gaseous SiI(NMe2)2, name: bis(dimethylamido)iodosilicon; binary-encounter-Bethe (BEB) theory on G0W0 levels//ωB97X-D3(BJ) (remark: not checked against measurements); total cross section for ionization by electron impact at 50 eV 25.5 Å²; total cross section for ionization by electron impact at 70 eV 26.2 Å²; total cross section for ionization by electron impact at 100 eV 24.9 Å²; total cross section for ionization by electron impact at 200 eV 19.1 Å²; total cross section for ionization by electron impact at 500 eV 10.9 Å²; total cross section for ionization by electron impact at 1000 eV 6.55 Å²
gaseous FeCp(CO), name: carbonyl(cyclopentadienyl)iron; binary-encounter-Bethe (BEB) theory on G0W0 levels//ωB97X-D3(BJ) (remark: not checked against measurements); total cross section for ionization by electron impact at 50 eV 17.6 Å²; total cross section for ionization by electron impact at 70 eV 19.0 Å²; total cross section for ionization by electron impact at 100 eV 18.9 Å²; total cross section for ionization by electron impact at 200 eV 15.8 Å²; total cross section for ionization by electron impact at 500 eV 9.74 Å²; total cross section for ionization by electron impact at 1000 eV 6.05 Å²
gaseous SiH(NHtBu)2, name: bis(tert-butylamido)hydridosilicon; binary-encounter-Bethe (BEB) theory on G0W0 levels//ωB97X-D3(BJ) (remark: not checked against measurements); total cross section for ionization by electron impact at 50 eV 31.3 Å²; total cross section for ionization by electron impact at 70 eV 32.8 Å²; total cross section for ionization by electron impact at 100 eV 31.6 Å²; total cross section for ionization by electron impact at 200 eV 24.7 Å²; total cross section for ionization by electron impact at 500 eV 14.3 Å²; total cross section for ionization by electron impact at 1000 eV 8.64 Å²
gaseous Ir(C5Me5)(C2H4)2, name: bis(ethylene)(pentamethylcyclopentadienyl)iridium; binary-encounter-Bethe (BEB) theory on G0W0 levels//ωB97X-D3(BJ) (remark: not checked against measurements); total cross section for ionization by electron impact at 50 eV 46.1 Å²; total cross section for ionization by electron impact at 70 eV 47.9 Å²; total cross section for ionization by electron impact at 100 eV 46.0 Å²; total cross section for ionization by electron impact at 200 eV 35.9 Å²; total cross section for ionization by electron impact at 500 eV 20.8 Å²; total cross section for ionization by electron impact at 1000 eV 12.5 Å²
gaseous Rh(Me-amd)(C2H4)2, name: (N,N'-dimethylacetamidinato)bis(ethylene)rhodium; binary-encounter-Bethe (BEB) theory on G0W0 levels//ωB97X-D3(BJ) (remark: not checked against measurements); total cross section for ionization by electron impact at 50 eV 34.6 Å²; total cross section for ionization by electron impact at 70 eV 36.3 Å²; total cross section for ionization by electron impact at 100 eV 35.1 Å²; total cross section for ionization by electron impact at 200 eV 27.8 Å²; total cross section for ionization by electron impact at 500 eV 16.3 Å²; total cross section for ionization by electron impact at 1000 eV 9.90 Å²
gaseous Mo(CO)2(NH3), name: amminedicarbonylmolybdenum; binary-encounter-Bethe (BEB) theory on G0W0 levels//ωB97X-D3(BJ) (remark: not checked against measurements; a ground state's spin is unsure); total cross section for ionization by electron impact at 50 eV 17.9 Å²; total cross section for ionization by electron impact at 70 eV 18.7 Å²; total cross section for ionization by electron impact at 100 eV 18.2 Å²; total cross section for ionization by electron impact at 200 eV 14.6 Å²; total cross section for ionization by electron impact at 500 eV 8.66 Å²; total cross section for ionization by electron impact at 1000 eV 5.28 Å²